Simulation summary

With rev-vdW-DF2, we obtain for Mo(NH)(PF3)3* dissociation to Mo(PF3)3* + NH* on β-Mo2N(001) (Mo/N termination) (remark: this method puts whole depositions too far uphill) a ΔE_r (each adsorbed species calculated separately) of 0.02 eV. Calculations on the reaction [C2H3O2]* + HfCp(NMe2)3 → NMe2* + [C2H3O2]Hf(C5H5)(NMe2)2 (HfCp(NMe2)3 = (cyclopentadienyl)tris(dimethylamido)hafnium) at a full inhibitor layer of acetic acid (bound by AcOH + OH* → C2H3O2* + H2O; 3.4 per nm²), less one molecule per cell, on amorphous SiO2 surface with an OH density of 4.1 nm⁻² (1.45 nm² cell) with HSE06-D3(BJ)//r2SCAN+rVV10 (remark: not checked against measurements; one patch of a glass that a learned potential made; the slab has a lower form) yield an energy of the adsorbed products relative to the separated reactants of -0.94 eV. With rev-vdW-DF2, we obtain for the reaction Mo(CH2CHCH2)Cp(CO)2* → Mo(cyclo[CCHCHCHCH])(CH2CHCH2)(CO)2* + H* on Mo(111) (remark: this method puts whole depositions too far uphill) a ΔE_r (each adsorbed species calculated separately) of -1.07 eV. With rev-vdW-DF2, we obtain for the elementary step SiCl2I* + * → SiClI* + Cl* on NiSi2(111) with Si termination (remark: not checked against measurements) a ΔE_r (each adsorbed species calculated separately) of -0.02 eV. With optB88-vdW//r2SCAN+rVV10, we obtain for the reaction aniline → NHPh* + H* (by N-H scission) on Ru(0001), with a full layer of H in fcc hollows (1.01 nm² cell) (remark: not checked against measurements) an energy of the adsorbed products relative to the separated reactants of 1.05 eV. With optB88-vdW//r2SCAN+rVV10, we obtain for the reaction [C2F3O2]* + HfCl4 → Cl* + [C2F3O2]HfCl3* at a full inhibitor layer of CF3COOH (bound by CF3COOH → C2O2F3* + ½ H2; 6.1 per nm²), less one molecule per cell, on bare copper(111) (1.48 nm² cell) (remark: not checked against measurements) an energy of the adsorbed products relative to the separated reactants of -1.17 eV. With r2SCAN+rVV10//rev-vdW-DF2, we obtain for the reaction HCHO* → CH2* + O* on Al-terminated γ-TiAl(110) (remark: not checked against measurements; the slab's lower magnetic state isn't used) a ΔE_r (each adsorbed species calculated separately) of -1.89 eV. With r2SCAN+rVV10//rev-vdW-DF2, we obtain for the dissociation of adsorbed SiCl3OH into adsorbed SiCl3 and OH on the Si-terminated Mo3Si(110) surface (remark: not checked against measurements) a ΔE_r (each adsorbed species calculated separately) of -0.44 eV.